Computed values

compound, space group, theory, electronic density of states near the Fermi level (within about 0.4 eV) [states/eV per atom]
Y5HfN6, C2/m, MS0, 0.120